O-site vacancy in an amorphous InGaZnO4 model cooled at 3 K/ps, mean over O sites coordinated by 1 In and 3 Zn; r2SCAN (remark: a learned potential made the glass; not checked against measurements); ΔE relative to the O-site average, q = +2 -0.08 eV